Computed values

Task: estimate the DFT-r2SCAN result for Bi5 O12 Ru2 (#12).
Answer: computed least direct gap 0.78 eV